DFT results

TiHfNi (Fmmm) / optPBE-vdW (remark: doubtful: it includes the strain energy of another functional's geometry) / heat of formation: -0.3 eV per atom